{"compound": "O vacancy with added F near the interface of amorphous Al₂O₃ on SnO(001)", "system": "in the amorphous Al₂O₃, 1.1 Å away from interface 1", "method": "HSE06+D3(BJ)", "remark": "one site in one model; one charge is only metastable; includes a wider rearrangement of the stack; this method missed its lab check", "thermodynamic charge-state transition energy (+1/0) from the valence band top of SnO [eV]": 1.77, "thermodynamic charge-state transition energy (+1/-1) from the valence band top of SnO [eV]": 0.47, "thermodynamic charge-state transition energy (0/-1) from the valence band top of SnO [eV]": -0.83}